Simulation summary

According to GGA-PBEsol, the band of the Si-O stretch of OH bonded to Hf and Si (one mode per cell) at the reacting site after the step (O)2HfCl2* + H2O → (O)2HfCl(OH)* + HCl (earlier: HfCl4 binds at O-H and loses Cl as HCl, then the grafted group loses Cl as HCl to another O-H) on a-SiO2 surface at a coverage of 4.1 OH/nm² (1.5 nm² cell) (remark: such values missed their lab check in r2SCAN+rVV10; one small patch, and a learned potential made the glass; the product may have lower forms) has a harmonic frequency of 804 1/cm.